PBE0-D3(BJ) run on the gas-phase reaction BH2N(CH3)2 → CH3NCH2 + BH3 (remark: not checked against measurements) finished: enthalpy of reaction at 298 K = 274.0 kJ mol⁻¹, entropy change of the reaction at 298 K and 1 bar = 159 J/(mol K)
rev-vdW-DF2 run on CH2CCCHCHC on Ni/Si-terminated NiSi(111) finished: shortest adsorbate-to-substrate C–Si bond distance = 1.89 Å, shortest adsorbate-to-substrate C–Ni bond distance = 2.16 Å, length of the longest C-C bond within the adsorbed species = 1.47 Å
LAK on r²SCAN geometries run on InP (space group F-43m) doped with 7.3×10²⁰ cm⁻³ C occupying 3.7% of the In sublattice, periodic array of neutral dopants, at the undoped r2SCAN+rVV10 lattice, site symmetry 3m, no spin-orbit coupling (remark: not checked against measurements; another form is close in energy, and other methods may prefer it) finished: calculated mean in-gap impurity-band position ⟨E_IB⟩ − E_VBM (majority spin) = 0.36 eV, calculated lowest energy of the dopant-induced majority-spin band in the gap, referenced to the top of the valence band = 0.24 eV, calculated top of the spin-up (majority) in-gap impurity band, referenced to the valence band top = 0.43 eV, electron filling of the in-gap majority-spin dopant band = 100 %, in-gap IB weight on C (majority spin, ↑) = 27 %, contribution of the atoms neighboring C to the majority-spin in-gap impurity band = 23 %
transition-state theory on r²SCAN+rVV10 (no better than guessing on published processes) run on bare Mo(110) versus amorphous SiO2 with 4.1 OH per nm², initial uptake of MoO2Cl2 after the inhibitor bis(dimethylamino)dimethylsilane (100 Pa; a full layer wherever it stays), precursor at 10 Pa (remark: this method missed its lab check on sticking probabilities; first steps on ideal surfaces, not a film's selectivity; one patch of a glass that a learned potential made; the slab has a lower form; this approach missed its lab check on selectivity; uptake on Mo(110) is rough) finished: log10 of the relative uptake rate on Mo(110) versus SiO2 at 250 °C = 4.3
PBEsol on r²SCAN geometries run on Si(111), with one H on each top Si atom, then modified (H replaced by Cl: 0.9 per nm²), recoil ejection of SiCl from the surface, kick along the outward normal to the group SiCl as a whole, which has 3 Si-Si bonds to the surface and whose Si lies 2.09 Å below the highest atom, 1.15 nm² cell at 0 K (remark: the same calculation in r2SCAN missed its lab check on differences between elements' cohesive energies) finished: unrelaxed binding energy of SiCl (cost of removal as a neutral unit, all atoms fixed) = 6.13 eV
PBE0-D3(BJ) on r²SCAN+rVV10 geometries run on amorphous Al2O3, reaction Al-O + H2S → Al-SH + H-O of one molecule with one Al-O bond, mean over 2 typical bonds (remark: barely checked against measurements; a learned potential made the glass; probably about 0.2 eV too low, to judge by coupled cluster on molecules; the search is unsure in glasses with a metal; many such bonds gave no path; the molecule may have easier ways to react; at some sites the attacked bond doesn't fully break; at some sites it includes a lasting rearrangement of the glass) finished: barrier height ΔE‡ relative to the infinitely separated molecule and glass = 3.94 eV
RPBE//rev-vdW-DF2 run on the reaction Ni(CH2CHCH2)* → Ni(CH2CCH2)* + H* on Ni-terminated δ-Ni2Si(100) (axes b < a < c) (remark: this method puts whole depositions too far uphill) finished: reaction energy for separately adsorbed reactants and products = 0.71 eV
transition-state theory on rev-vdW-DF2//r²SCAN+rVV10 run on α-cristobalite SiO2(101) with 4.9 single silanols per nm², reaction O-H* + O-AlCl2* → (O)2AlCl* + HCl (later ligand exchange; following O-H* + AlCl3 → O-AlCl2* + HCl; the grafted Al is bonded to one O and one OH of the surface), 1.63 nm² cell (remark: r2SCAN+rVV10 missed its lab check on barriers; a lower path may exist; the products lie above the transition state) finished: log10(k/s⁻¹) at 100 °C = -1.1, log10(k/s⁻¹) at 200 °C = 2.0, log10(k/s⁻¹) at 300 °C = 4.0, log10(k/s⁻¹) at 400 °C = 5.4
HSE06 on r²SCAN geometries run on a-InGaZnO4, In atom (bonded to 5 O at 2.04 to 2.33 Å), no defects, quench #6 (remark: such values missed their lab check, which had only other elements; a learned potential made the glass) finished: C_Q (e²qQ/h) of ¹¹⁵In = 314 MHz
LDA on rescaled PBEsol geometries run on titanium nitride (Fm-3m), (601) facet, off-cut from (100), not reconstructed (remark: not checked against measurements) finished: surface energy γ = 2.00 J/m2
DFT (r2SCAN) run on amorphous In-Ga-O with In:Ga = 2:1, O atom (bonded to 2 In and 2 Ga at 1.86 to 2.49 Å), no defects, quench #1 (remark: such values missed their lab check; a learned potential made the glass; the sign means little, as η is near 1) finished: ¹⁷O quadrupole coupling constant (C_Q) = 4.04 MHz, asymmetry parameter η of the electric field gradient tensor = 0.94
ωB97M-V/C-PCM//B3LYP-D4 run on wet-etch step in which aqueous HF breaks the Si-N bond of SiH2(NH2)-NHSiH3 (a cluster representing high-hydrogen-content nitride or polysilazane), associative alternative to the lowest reaction path identified, at 1 M etchant with 3 more explicit waters (remark: this method missed its lab check; ωB97M-V's Si-N barriers are far below those from measured etch rates) finished: Gibbs free energy of activation ΔG‡ at 25 °C for the greatest climb from the reactants or any previously reached minimum = 76.4 kJ mol⁻¹
r²SCAN+rVV10 run on one Pt atom on free-standing monolayer 1T-PtSe2 with one Se vacancy in the upper face, where it lands from below (remark: this method missed its lab check) finished: out-of-plane position relative to the sheet centre plane = -2.32 Å
scalar-relativistic MP2 run on free pair of neutral helium and palladium atoms, energies in the center-of-mass system, collision at zero impact parameter, lowest state found (remark: not checked against measurements) finished: classical turning point at 1000 eV = 0.2724 Å, classical turning point at 3000 eV = 0.1534 Å
hybrid DFT (HSE06) run on monoclinic zirconia, point defect Vac(O), charge-state-specific ground-state geometry (remark: not checked against measurements) finished: min eig(P_ij), elastic dipole tensor, q = +2, E_F − E_VBM = 0 (positive for expansion) = -5.1 eV, middle principal elastic dipole moment at charge +2, Fermi level at VBM (sign convention: positive expands the crystal) = 2.9 eV, largest elastic dipole eigenvalue at charge +2, Fermi energy at the valence-band maximum (positive if the lattice expands) = 5.3 eV
RPBE ΔSCF on r²SCAN+rVV10 geometries run on Ru(0001) surface with a monolayer of hydrogen adsorbed at fcc hollow sites, surface Ru atom (bonded to 3 H and 9 Ru, and to P of the adsorbate; 0.3 Å above the adsorbate-free surface's top heavy atom) beside intact adsorbed PH3, adsorbed at an areal density of 0.99/nm² (remark: its lab check passed, but had no case like this) finished: Ru 3d5/2 binding energy (referenced to the Fermi level, calibrated to one measured line) = 280.01 eV, Ru 3d5/2 relative binding energy (substrate line set to zero) = 0.01 eV
DD-PBE0 run on amorphous Al_1Sn_2Zn_4O_x (remark: a learned potential made the glass; not checked against measurements; larger cells give narrower gaps) finished: calculated energy gap including band-tail states = 3.75 eV
r²SCAN+rVV10//rev-vdW-DF2 run on reaction Mo(CH3C(CH2)(CH3)N)((CH3)3CN)(N(CH3)2)2* → Mo((CH3)3CN)(N(CH3)2)2* + CH3C(CH2)(CH3)N* on Mo(321) (remark: this method puts whole depositions too far uphill) finished: reaction energy for separately adsorbed reactants and products = -1.63 eV
r²SCAN+rVV10 run on WCl5 adsorbed on the hydroxylated monoclinic HfO2 (-111) surface (2.3 terminal OH/nm² and 2.3 bridging OH/nm²), coverage 0.76 per nm², reacted: split into WCl4 (on Hf and O) and Cl (on Hf), 1 W-Cl bond opened (remark: not checked against measurements; other products may be lower) finished: E_ads for reactive adsorption from the gas phase (negative if exothermic) = -3.62 eV
ωB97M-V//r²SCAN+rVV10 run on β-Si3N4(0001) with 6.0 OH and 6.0 NH per nm², carrying the product of Ru(dmbd)(CO)3 → Ru(dmbd)(CO)2* + CO, reaction Ru(dmbd)(CO)2* + H2 → RuH(CO)2(dmbd·H)*, 1.50 nm² cell (remark: not checked against measurements; the slab has a lower form) finished: annealed-surface reaction energy, separated reactants to adsorbed products = -0.69 eV
CCSD(T)//ωB97X-D3(BJ) run on the gas-phase dissociative ionization e⁻ + AlCl2(SH) → AlCl(SH) + Cl⁺ + 2 e⁻ (remark: not checked against measurements) finished: 0 K thermochemical threshold energy = 17.88 eV
PBEsol on r²SCAN geometries run on aluminum nitride (F-43m), slip by 1/2[110] on the (001) plane, d = 1.09 Å between the atomic planes on either side of the cut (remark: not checked against measurements) finished: unstable SFE with out-of-plane relaxation only = 4940 mJ/m²
LAK + Boltzmann transport with a constant mean free path run on ditantalum silicide (I4/mcm), r²SCAN geometry (remark: not checked against measurements) finished: [ρ(B) − ρ(0)]/ρ(0) (orbital, B ⊥ J, mean of three axes, Bλ = 100 T nm) = 2.3 %, [ρ(B) − ρ(0)]/ρ(0) (orbital, B ⊥ J, mean of three axes, Bλ = 1000 T nm) = 57 %, longitudinal Lorentz-force magnetoresistance Δρ/ρ_0 (three-axis mean, B × mean free path = 100 T nm) = 1.1 %, longitudinal Lorentz-force magnetoresistance Δρ/ρ_0 (three-axis mean, B × mean free path = 1000 T nm) = 19 %
r²SCAN on r²SCAN+rVV10 geometries run on a free-standing (011) film of 8 cation layers cut from polar orthorhombic (Pca21) Hf0.5Zr0.5O2, polar axis c, Hf and Zr in alternate planes, with 1 NH3 taken up on each face per 37 Å² cell (remark: not checked against measurements; includes the effect of the field from its faces' net charge; it may have no barrier to the lower form; only metastable) finished: slab energy in excess of the bulk crystal and free NH3 at 0 K, divided by the total area of both surfaces = 1.239 J/m2, ΔE vs. bulk m-phase (P21/c) and free NH3 at 0 K = 416.8 meV per cation
PBEsol on r²SCAN+rVV10 geometries run on isolated ZnO(10-10) slab of 6 cation planes built from the P6_3mc wurtzite phase, (2×1) cell, 2 HF(ads)/34 Å² on each side (remark: not checked against measurements; sensitive to the arrangement of H) finished: absolute difference in E_vac between the top and bottom surfaces = 0.01 eV
LAK on r²SCAN geometries run on amorphous InGaZnO_x (In/Ga/Zn molar ratio 3/1/2), In atom (bonded to 4 O and 1 H; to 5 O without the defect; 2.02 Å from the defect) at an O vacancy holding two H (charge 0; as two H on metals; the missing O was bonded to 4 In; nearest metals In at 1.9 Å, In at 2.2 Å, In at 2.4 Å, In at 2.4 Å and Ga at 3.4 Å) (remark: such values missed their lab check, which had only other elements; a learned potential made the glass) finished: C_Q (e²qQ/h) of ¹¹⁵In = 232 MHz
CCSD(T)//ωB97X-D3(BJ) run on unimolecular decomposition of IrO2H(g) to IrO2(g) and H(g) (remark: not checked against measurements; some of this molecule's thresholds have a large triples correction) finished: bond dissociation energy at 0 K = 3.52 eV